[rev-vdW-DF2] Ti2OTeCl2 (Pmm2), on the lattice of Cr2OTeCl2: mean distance to the nearest neighbour = 2.291 Å, mean distance from the Ti site to its 2 nearest neighbours = 2.127 Å
[PBEsol] PdPt2 (P63/mmc), on the lattice of PdNi2: mean distance to the nearest neighbour = 2.412 Å, mean distance from the Pt site to its first shell of neighbours = 2.614 Å